Simulation summary

## Pb₂SSe, 2D form
HSE06 results
remark: doubtful: it includes the strain energy of another functional's geometry
ΔE_mix vs. isostructural 2D PbSe and 2D PbS: 1.002 meV atom⁻¹